Task: estimate the v2-sregTM result for hexagonal MgAuAs (space group P63/mmc, hexagonal) (on the lattice of MgAuP).
Answer: DOS within ~0.2 eV of EF 0.199 states/eV per atom

Q: What does r²SCAN give for orthorhombic CoNiAl3 (space group Imm2, orthorhombic) (+1% biaxial strain in the (100) plane, other dimensions held)?
A: The DOS within ~0.2 eV of EF is 0.591 states/eV per atom, the elastic strain energy is 2.588 meV/atom and the ⟨σ∥⟩ (tension positive) is 3.292 GPa.